Simulation summary

Task: estimate the SevenNet-0 (machine-learned potential) result for Ta4VWMn2 [P4/mmm] ((1,1) superlattice).
Answer: shear modulus (Hill average) 39.63 GPa, Young's modulus (Hill average) 112.3 GPa, elastic constant C11 316.6 GPa, elastic constant C12 182.9 GPa, elastic constant C13 187.7 GPa and elastic constant C33 286.3 GPa